First-principles data

w-aluminium nitride, point defect Na<sub>Al</sub>, net spin 3 μB at charge +1 and 2 μB at charge 0 by HSE (remark: the spin is unsure; such barriers missed their lab check, and real ones can be far lower) → classical hole-capture energy barrier from the crossing of the configuration-coordinate curves, initial charge 0 0.06 eV, nonradiative hole capture barrier in the Marcus approximation, charge state 0 before capture 0.05 eV
monoclinic hafnium(IV) oxide, Lu<sub>Hf</sub>–In<sub>Hf</sub> complex, net spin 1 μB at charge -1 and 0 μB at charge -2, in a metastable form at charge -2 by r²SCAN (remark: one charge is never the lowest (negative U); the pair isn't bound at some charges; the host also self-traps holes; from an extrapolated curve; such barriers missed their lab check, and real ones can be far lower) → classical hole-capture energy barrier from the crossing of the configuration-coordinate curves, initial charge -2 0.01 eV, nonradiative hole capture barrier in the Marcus approximation, charge state -2 before capture 0.02 eV